lanthanum yttrium rhodium silicide (LaYRh4Si4) (P4/mmm) by r2SCAN meta-GGA -> imaginary part of the dielectric constant due to interband transitions at 0.5 eV 54, imaginary part of the dielectric constant due to interband transitions at 0.75 eV 42, imaginary part of the dielectric constant due to interband transitions at 1 eV 33, imaginary part of the dielectric constant due to interband transitions at 1.25 eV 23, imaginary part of the dielectric constant due to interband transitions at 1.5 eV 20, imaginary part of the dielectric constant due to interband transitions at 2 eV 15
Mg-Ti-Ir-Cu compound MgTiIrCu (F-43m) by r2SCAN meta-GGA -> mean atoms-in-molecules (AIM) charge on Mg 1.60 e, mean atoms-in-molecules (AIM) charge on Ti 1.47 e, mean atoms-in-molecules (AIM) charge on Ir -2.38 e, mean atoms-in-molecules (AIM) charge on Cu -0.69 e